DFT results

hydroxyl-covered monoclinic ZrO$_2$(001) with a bridging OH density of 7.5 × 10¹⁴ cm⁻², Ta atom (in C12H29N3Ta; bonded to 3 N, and to 3 O of the surface) of the adsorbed product of the step O-H* + Ta(NtBu)(NEt2)3 → O-Ta(NtBu)(NEt2)2* + HNEt2, surface concentration Γ = 0.93 nm⁻² by r2SCAN on r2SCAN+rVV10 geometries (remark: the product may have lower forms) → Q$_{Bader}$ of Ta (ground state) 2.55 e, Bader atomic charge q(Ta) in the core-hole final state, hole charge counted 2.36 e, core-hole-induced increase in the adsorbate's Bader electron count (overestimates CT) 0.30
amorphous SiO$_2$ sandwiched between TaN(001) electrodes with 4.0 additional O atoms/nm², Ta atom (bonded to 5 N at 2.18 to 2.34 Å; 1.9 Å from the defect's centre; 4.4 Å into the electrode from the electrode's other outer plane) at an N vacancy (4.4 Å into the electrode from the electrode's outer plane) in a stack by r2SCAN (remark: one small model of the interface) → topological (Bader) charge of Ta in the ground state 1.39 e
hexagonal NbSi$_2$ (P6$_2$22, #180), tantalum substitutional on silicon by r2SCAN → Ta Bader charge 0.68 e, Ta site moment, m(Ta) 0 μ_B, relaxation volume 8.1 Å³, shortest tantalum-silicon distance 2.65 Å, shortest tantalum-niobium distance 2.70 Å